DFT results

DFT (r2SCAN) run on near-interface N vacancy with incorporated F in the Si3N4/Si(001) stack, 0.1 angstroms inside the silicon from interface 1 (remark: one site in one model; not checked against measurements) finished: binding energy (positive if bound) relative to interstitial F 4.5 Å into the amorphous Si3N4 (Fermi level at the VBM of Si) = 2.76 eV, binding energy (positive if bound) relative to interstitial F 4.5 Å into the amorphous Si3N4 (Fermi level at mid-gap of Si) = 2.48 eV, binding energy (positive if bound) relative to interstitial F 4.5 Å into the amorphous Si3N4 (Fermi level at the CBM of Si) = 1.90 eV